Calculations on Bi4Se3S5 [Cm] with HSE06+D3 yield an E_mix (ref. BiSe2 and BiS2, both C2/m) of 10.28 meV per atom.

With HSE06 hybrid DFT, we obtain for Pb substituting for As (5-fold site) in La2Pd4As3Te [C222] (1 in 9) a ΔE_sub of 1.0 eV.

With HSEsol, we obtain for substitutional iodine on the tellurium site in TiSTe [No. 10] (1 of 8 replaced) a N(E) within ~0.4 eV of EF of 0.298 states/eV per atom.

Calculations on substitutional zinc on the copper site in TiCuAl [No. 107] (1 of 9 replaced) with HSE06 hybrid DFT yield a ΔE_sub of 0.1 eV.

With DFT (PBEsol), we obtain for a (010) slab of Ca2CdSb2 [No. 62] (9.2 Å thick film) a calculated smallest direct gap of 0.648 eV.

With r2SCAN meta-GGA, we obtain for a neutral O interstitial in W2MnB2 [P4/mbm] (30-atom cell, from the pure elements) (remark: not the ground state; doubtful) a formation energy E_f of 1.4 eV.

With r2SCAN meta-GGA, we obtain for a (10-10) slab of Cs5CuAs2 [No. 166] (5.3 Å thick film) an average nearest-neighbor distance of 3.049 Å, a distance between the top and bottom atomic planes of the slab of 6.571 Å and a minimum nearest-neighbour distance of 2.286 Å.

With WC, we obtain for FeAsSe [No. 14] a calculated smallest direct gap of 0.622 eV. In experiments on FeAsSe (P21/c), the band gap is 0.6 eV (arsenopyrite type, ceramic, thermal gap, from resistivity at 600-900 K, resistivity vs temperature).